Calculated properties

When a neutral vacant platinum site (site 1 of 2) in AgPt3 (space group Cmmm) (biaxially strained by +0.5% in the (110) plane, supercell of 32 atoms, platinum-rich) is calculated with DFT (PBEsol), the E_form is 1.2 eV.

When a neutral vacant bromine site in BrClLi6O2 (space group P4/mmm) (40-site supercell, all Δμ = 0 relative to the elemental phases) is calculated with DFT (r2SCAN), the E_form is 4.3 eV.

We ran DFT (PBEsol) on a neutral vacant osmium site in Cr3Si-type Nb3Os (32-atom simulation cell, Nb-rich chemical potentials) (remark: doubtful: it includes the strain energy of another functional's geometry) and found that its E_form is 3.6 eV.

When a neutral vacant iridium site in Al4CoCu2Ir (space group Cmm2) (32-site supercell, all Δμ = 0 relative to the elemental phases) is calculated with DFT (PBEsol), the E_form is 3.3 eV.

When a neutral Ge vacancy (site 7 of 7) in Ge7Si5 (space group Cm) (36-atom cell, Ge-rich) is calculated with PET-OMat-S (machine-learned potential), the E_form is 3.2 eV.

We ran PET-MAD-S 1.6 (machine-learned potential) on a neutral scandium-on-cadmium antisite in CdHgNaSc (space group P4mm) (32-site supercell, all Δμ = 0 relative to the elemental phases) and found that its E_form is 0.9 eV.

When a neutral titanium-on-strontium antisite in cubic strontium titanate (space group Pm-3m) (40-site supercell, all Δμ = 0 relative to the elemental phases) is calculated with DFT (PBE) (remark: doubtful: it includes the strain energy of another functional's geometry), the E_form is 4.7 eV.

When a neutral vacant oxygen site (site 4 of 4) in HfO5W (space group Pmma) (28-site supercell, all Δμ = 0 relative to the elemental phases) is calculated with DFT (r2SCAN) (remark: doubtful: it includes the strain energy of another functional's geometry), the E_form is 5.3 eV.

We ran optB88-vdW on a neutral W vacancy (next to 3 S and 3 Se) in W2Mo3S3Se7 (space group Cm) (30-atom cell, from the pure elements) (remark: doubtful: it includes the strain energy of another functional's geometry) and found that its E_form is 5.3 eV.

When a neutral Li interstitial in LiF (space group Fm-3m) (54-atom cell, Li-rich) is calculated with PBE+D3(BJ) (remark: doubtful: it includes the strain energy of another functional's geometry), the E_form is 4.7 eV.

When a neutral vacant indium site in CdInO4Y (space group R3m) (28-site supercell, all Δμ = 0 relative to the elemental phases) is calculated with MACE-MPA-0 (machine-learned potential), the E_form is 7.2 eV.

We ran DFT (PBE) on a neutral S vacancy (next to 3 Cd and 3 Pb) in Pb2CdS2Se (space group P3m1) (24-atom cell, from the pure elements) and found that its E_form is 2.2 eV.

When a neutral vacant chromium site in CrN4Ti3 (space group P4/mmm) (32-site supercell, all Δμ = 0 relative to the elemental phases) is calculated with PET-OMat-S (machine-learned potential), the E_form is 0.1 eV.

When a neutral N vacancy (site 7 of 8) in SnGe5N8 (space group Pm) (28-atom cell, from the pure elements) is calculated with DFT (PBEsol), the E_form is 2.4 eV.

We ran optB88-vdW on neutral interstitial hydrogen in HfSe2 (hafnium diselenide) (space group P-3m1) (biaxially strained by -1.5% in the (0001) plane, supercell of 27 atoms, hafnium-rich) (remark: doubtful: it includes the strain energy of another functional's geometry) and found that its E_form is 1.2 eV.

When a neutral arsenic-on-rhodium antisite in antifluorite AsRh2 (24-atom simulation cell, As-rich chemical potentials) is calculated with DFT (PBEsol), the E_form is 1.5 eV.

When neutral interstitial copper in PbSSe2Sn2 (space group P-3m1) (24-site supercell, all Δμ = 0 relative to the elemental phases) is calculated with DFT (PBEsol) (remark: doubtful), the E_form is 1.3 eV.

When neutral interstitial lithium in AlCl3 (aluminum chloride) (space group C2/m) (biaxially strained by +2.4% in the (001) plane, supercell of 32 atoms, chlorine-rich) is calculated with DFT (LDA) (remark: doubtful: it includes the strain energy of another functional's geometry), the E_form is 0.3 eV.

We ran PBEsol+D3 on a neutral vacant zinc site in K4P2Zn (space group R-3m) (28-site supercell, all Δμ = 0 relative to the elemental phases) (remark: doubtful: it includes the strain energy of another functional's geometry) and found that its E_form is 2.6 eV.

We ran WC on a neutral vacant phosphorus site (next to 3 Al and 1 Ga) in Al4GaP5 (space group Imm2) (30-site supercell, all Δμ = 0 relative to the elemental phases) (remark: doubtful: it includes the strain energy of another functional's geometry) and found that its E_form is 3.9 eV.

We ran PET-MAD-S 1.6 (machine-learned potential) on a neutral Sn vacancy in SnCSi6 (space group R3m) (32-atom cell, from the pure elements) and found that its E_form is 1.8 eV.

We ran MACE-MPA-0 (machine-learned potential) on a neutral sulfur-on-selenium antisite (next to 3 Sc) in S2ScSe2V (space group P3m1) (24-site supercell, all Δμ = 0 relative to the elemental phases) (remark: doubtful: it includes the strain energy of another functional's geometry) and found that its E_form is -0.1 eV.

When a neutral Sn vacancy (6-fold site) in spinel Sn3N4 (space group Fd-3m) (28-atom cell, N-rich) is calculated with DFT (PBEsol), the E_form is 8.0 eV.

We ran DFT (PBE) on neutral interstitial hydrogen in CHfN2Zr2 (space group P3m1) (24-site supercell, all Δμ = 0 relative to the elemental phases) and found that its E_form is 1.4 eV.